Calculated properties

r2SCAN meta-GGA run on Mg4Pt3AuGa2 in No. 5, (001) biaxial strain, ε = +3% finished: lattice parameter along the a axis = 9.132 Å, b-axis lattice constant = 5.646 Å, unit-cell parameter c = 8.134 Å, calculated density = 9.244 g/cc, mean NN distance = 2.617 Å, smallest first-neighbour distance of magnesium = 2.788 Å
PBEsol+DMFT run on ScMo2Si2 in No. 127 finished: largest persistent d-electron local moment in the paramagnet = 0.144 μB, largest instantaneous d-shell moment m_inst = 1.719 μB, mass enhancement factor = 1.101
HSE06 hybrid DFT run on Y3HfAl8 in No. 156 finished: theoretical band gap = 0.00 eV
PBE0 run on Ca2LaTaO6 in No. 148, (0001) biaxial strain, ε = +0.8% finished: theoretical lowest direct band-gap energy E_dir = 6.096 eV
r²SCAN+rVV10 run on Sn2O3 (ditin trioxide) in No. 148, (0001) biaxial strain, ε = +1.2% finished: atomic volume = 17.0 Å³/atom
DFT (PBEsol) run on LaPtPdIn in No. 160 finished: orientationally averaged ρλ figure of merit = 13.03 10⁻¹⁶ Ω m², basal-plane resistivity scaling figure of merit (ρ_0λ) = 10.64 10⁻¹⁶ Ω m², ρλ along the c-axis = 23.62 10⁻¹⁶ Ω m², Poisson's ratio (Voigt–Reuss–Hill average) = 0.333, longitudinal sound velocity v_l (polycrystalline) = 3.580 km/s, polycrystalline transverse sound velocity = 1.790 km/s
DFT (PBEsol) run on AgSc2AsSe2 in I-4m2, +3% uniaxial strain along [100], other dimensions held finished: wavenumber of the lowest-lying optical phonon at the Brillouin zone centre (negative if imaginary) = 28.75 cm⁻¹, average ε_∞ = 7.973, static refractive index n(0) averaged over directions = 2.824
DFT (PBEsol) run on Sr2Zn4AlGaGe2 in No. 38 (remark: doubtful: it relaxed to a cell whose proportions differ from the given one's by over 8%) finished: atomic volume = 19.7 Å³/atom